{"compound": "gas-phase dissociation HfCl2(OMe) → HfCl(OMe) + Cl", "method": "CCSD(T)//ωB97X-D3(BJ)", "remark": "not checked against measurements; the spin-orbit correction may lower a closed shell slightly too much", "0 K bond dissociation energy [eV]": 4.98}
{"compound": "LaO + Cl channel of gas-phase LaOCl dissociation", "method": "CCSD(T)//ωB97X-D3(BJ)", "remark": "not checked against measurements", "0 K bond dissociation energy [eV]": 4.79}
{"compound": "gas-phase dissociation SnMe2(CF3) → SnMe2 + CF3", "method": "B2GP-PLYP-D3(BJ)//ωB97X-D3(BJ)", "remark": "not checked against measurements", "0 K bond dissociation energy [eV]": 1.63}
{"compound": "MoCl₅ + Cl channel of gas-phase MoCl₆ dissociation", "method": "B2GP-PLYP-D3(BJ)//ωB97X-D3(BJ)", "remark": "not checked against measurements", "0 K bond dissociation energy [eV]": 1.61}